formula & symmetry & case & functional & remark & result & expt. \\
\hline
tellurantimony (antimony telluride) & - & - & r2SCAN+D3(BJ) & doubtful: the k-mesh, or the interpolation on it, may be too coarse & lattice parameter c 31.22 Å & a = 4.25, c = 30.3 Å (tetradymite, 298 K) \\
Bi$_2$K & I4$_1$/amd & strontium substitutional on potassium (Sr$_{\mathrm{K}}$), under +3.6% of biaxial strain in the (001) plane, 25% Sr & DFT (PBEsol) & doubtful: the k-mesh, or the interpolation on it, may be too coarse & lattice parameter c 8.833 Å; average nearest-neighbor distance at the 16-coordinate dopant site 3.953 Å; lattice volume change on a per-atom basis -1.873 % & - \\
Cu2TlTe2 & I4/mmm & Ni substituting for Cu, 1 in 10 & DFT (PBE) & doubtful & lattice parameter c 15.70 Å & - \\
anti-Ruddlesden-Popper Sr$_4$Sb$_2$O & - & bismuth substitutional on strontium (Bi$_{\mathrm{Sr}}$) (14-fold site), 25% Bi & DFT (PBEsol) & - & lattice parameter c 16.39 Å; average nearest-neighbor distance at the 2-coordinate dopant site 2.605 Å; lattice volume change on a per-atom basis -0.297 % & - \\
SnPtS2Se2 & P3m1 & Te substituting for S (next to 3 Pt), 1 in 8 & PBE+D3(BJ) & doubtful & lattice parameter c 10.66 Å; lattice volume change on a per-atom basis 1.958 % & - \\
Mo$_3$VN$_4$ & P$\bar{3}$m1 & fluorine substitutional on nitrogen (F$_{\mathrm{N}}$) (next to 6 Mo), under -1% of biaxial strain in the (0001) plane, 25% F & DFT (PBEsol) & doubtful & lattice parameter c 13.32 Å; lattice volume change on a per-atom basis 19.60 % & - \\
Ag2O & P42/nnm & under -0.8% of biaxial strain in the (001) plane & DFT (PBEsol) & doubtful & lattice parameter c 4.778 Å & - \\
KO$_4$I & I4$_1$/a & - & DFT (PBE) & doubtful & lattice parameter c 13.06 Å & a = 5.73, c = 12.604 Å (tetragonal, H0_4) \\
AuLiO & I4/mmm & lead substitutional on lithium (Pb$_{\mathrm{Li}}$), 25% Pb & DFT (PBE) & - & lattice parameter c 4.674 Å; average nearest-neighbor distance at the 4-coordinate dopant site 2.632 Å; lattice volume change on a per-atom basis 16.15 % & - \\
HgK$_4$P$_2$ & R$\bar{3}$m & barium substitutional on potassium (Ba$_{\mathrm{K}}$) (10-fold site), 1 in 16 & r2SCAN meta-GGA & doubtful & lattice parameter c 27.07 Å & - \\
KLaO2 & R-3m & Ba substituting for La, 1 in 7 & DFT (PBEsol) & doubtful & lattice parameter c 18.56 Å & - \\
ZrO2 & P42/nmc & P substituting for O, 1 in 16 & DFT (PBEsol) & - & lattice parameter c 5.233 Å; average nearest-neighbor distance at the 2-coordinate dopant site 2.417 Å; lattice volume change on a per-atom basis 7.018 % & - \\